Simulation summary

[PET-OMAD-S (machine-learned potential)] ordered Ga2.5Al0.5NSb2 (P3m1, trigonal) (remark: without LO-TO splitting): highest-frequency Γ mode without LO–TO splitting = 606 cm^-1
[PET-OMat-S (machine-learned potential)] BaSiN2 (I-42d, tetragonal), (110) in-plane biaxial strain of +2.4% (remark: without LO-TO splitting): highest-frequency Γ mode without LO–TO splitting = 920 cm^-1
[SevenNet-0 (machine-learned potential)] Ag2CdGeS3Se (Cm, monoclinic) (remark: without LO-TO splitting): highest-frequency Γ mode without LO–TO splitting = 325 cm^-1
[DFT (PBEsol)] Rb2GeSeTe (P21/m, monoclinic) (remark: without LO-TO splitting): highest-frequency Γ mode without LO–TO splitting = 250 cm^-1